Calculated properties

We ran DFT (r2SCAN) on RhIrBaO6 (P312) (ε_[0001] = +1%, uniaxial) and found that its volume per atom is 15 A^3/atom.

When AgCu2Ir3Sc6 (Immm) is calculated with DFT (r2SCAN), the Ag–neighbour distance averaged over the 8 closest atoms is 2.850 Å.

When AgRhS2 (R3m) is calculated with SCAN, the E_form is -0.4 eV atom⁻¹.

When Be2SrP2 (I4/mmm) is calculated with DFT (PBEsol), the CBM effective mass is 0.38 mₑ.

We ran PET-OMAD-S (machine-learned potential) on AuCu3-type Tl3Y and found that its arithmetic mean of the Voigt and Reuss shear moduli is 21.00 GPa, its Hill Young's modulus E_H is 55.74 GPa, its elastic constant C11 is 74.07 GPa, its elastic constant C12 is 43.70 GPa, its elastic constant C44 is 26.09 GPa and its Hill-averaged Poisson ratio is 0.327.

When CrV3 (Fm-3m) is calculated with DFT (PBEsol), the density of states within about 0.2 eV of the Fermi energy is 1.405 states/eV per atom and the average Fermi velocity is 4.013 10⁵ m/s.

We ran MACE-MPA-0 (machine-learned potential) on PdV (Pmma) (ε_[100] = +0.75%, uniaxial) and found that its strain energy per atom is 0.529 meV per atom and its longitudinal stress in uniaxial tension (+) or compression (−) is 1.572 GPa.

We ran DFT (r2SCAN) on SnZn2AuBa (I4mm) (remark: without LO-TO splitting) and found that its highest-frequency Γ mode without LO–TO splitting is 160 cm⁻¹.

We ran DFT (PBEsol) on CaMgTl2Br3Cl3 (P1) and found that its E_form is -1.6 eV atom⁻¹.

We ran HSE12+SOC on titanium monosilicide (P4/mmm) (at the lattice parameters of TiAl) (remark: doubtful) and found that its average Fermi velocity is 4.989 10⁵ m/s.

We ran DFT (LDA) on C15 NbCr2 (Fd-3m) (remark: without LO-TO splitting) and found that its highest-frequency Γ mode without LO–TO splitting is 430 cm⁻¹.

When ordered Hf0.75Zr0.25IrAs (P-43m) is calculated with BEEF-vdW, the volume per atom is 19 A^3/atom.